Computed values

Task: estimate the HSE result for LiScSe2 [C2/m].
Answer: theoretical band gap 1.4 eV

Task: estimate the HSEsol result for ordered Cd₀.₂₅Zn₀.₇₅Te [#121].
Answer: theoretical band gap 2.0 eV